compound; case; functional; remark; O effective coordination number; average bond length lav of O [angstrom]
Hf₀.₅Zr₀.₅O₂:Y (6.25 cat%) in the monoclinic P21/c phase with compensating V_O on 1.56% of sites; coherent with the (001) plane of the polar phase at -3% biaxial strain, in its own most stable orientation, one SQS supercell (Hf₁₅Zr₁₅Y₂O₆₃); r2SCAN+rVV10; -; 3.3; 2.108
monoclinic (P21/c) HfO₂ with La on 12.5% and Ge on 6.25% of cation sites and compensating vacancies on 3.12% of O sites; zero external stress, random alloy modelled by one Hf₂₆La₄Ge₂O₆₂ SQS; r2SCAN+rVV10; the monoclinic phase is strongly distorted; 3.1; 2.110
O-substituted zinc blende Ga₀.₇₅Sc₀.₂₅N, 12.5% on anion sites, with 4.17% of cation sites vacant to compensate; zero external stress, random alloy modelled by one Ga₃₄Sc₁₂N₄₂O₆ SQS; r2SCAN+rVV10; -; 3.0; 1.941
monoclinic (P21/c) Hf0.5Zr0.5O2 with Sr on 6.25% of the cation sites and compensating vacancies on 3.12% of the O sites; stress-free, one quasi-random Hf15Zr15Sr2O62 cell; r2SCAN+rVV10; -; 3.3; 2.133
tetragonal (P42/nmc) Hf₀.₅Zr₀.₅O₂:Mg with Mg at a cation-site fraction of 6.25% and compensating V_O at an O-site fraction of 3.12%; coherent with the (001) plane of the polar phase at +2% biaxial strain, in its own most stable orientation, one SQS supercell (Hf₁₅Zr₁₅Mg₂O₆₂); r2SCAN+rVV10; the tetragonal cell is distorted, and is tetragonal only on average; 3.2; 2.137
Ca-doped m-Hf₀.₅Zr₀.₅O₂ (space group P21/c), 3.12 cat.% Ca, with 1.56% compensating and 1.56% uncompensated vacancies on the O sites; zero external stress, random alloy modelled by one Zr₁₆Hf₁₅CaO₆₂ SQS; r2SCAN+rVV10; -; 3.4; 2.133
polar orthorhombic (Pca21) Hf0.5Zr0.5O2 with Mg on 3.12% of the cation sites and compensating vacancies on 1.56% of the O sites; clamped to the polar phase's (111) plane at -1% biaxial strain, in its own lowest orientation, one quasi-random Zr16Hf15MgO63 cell; r2SCAN+rVV10; -; 3.4; 2.128
Eu-doped polar orthorhombic Hf₀.₅Zr₀.₅O₂ (Pca2₁) with Eu on 6.25% of cation sites and charge-compensating vacancies on 1.56% of O sites; zero external stress, random alloy modelled by one Hf₁₅Zr₁₅Eu₂O₆₃ SQS; r2SCAN+rVV10; -; 3.4; 2.141
polar orthorhombic (Pca21) Hf₀.₅Zr₀.₅O₂ with Ce on 18.8% of the cation sites; zero external stress, random alloy modelled by one Hf₁₃Zr₁₃Ce₆O₆₄ SQS; r2SCAN+rVV10; -; 3.3; 2.162
monoclinic (P21/c) ZrO₂ with Gd on 6.25% and Ti on 3.12% of cation sites and compensating vacancies on 1.56% of O sites; zero external stress, random alloy modelled by one Zr₂₉Gd₂TiO₆₃ SQS; r2SCAN+rVV10; -; 3.4; 2.140
(Mg, O)-codoped zb-GaN (Mg on 4.17% of cation sites, O on 4.17% of anion sites); zero external stress, random alloy modelled by one Ga₄₆Mg₂N₄₆O₂ SQS; r2SCAN+rVV10; -; 4.0; 2.000
polar orthorhombic (Pca21) Hf0.5Zr0.5O2 with Si on 6.25% of the cation sites; clamped to the polar phase's (001) plane at +1% biaxial strain, in its own lowest orientation, one quasi-random Hf15Zr15Si2O64 cell; r2SCAN+rVV10; -; 3.0; 2.079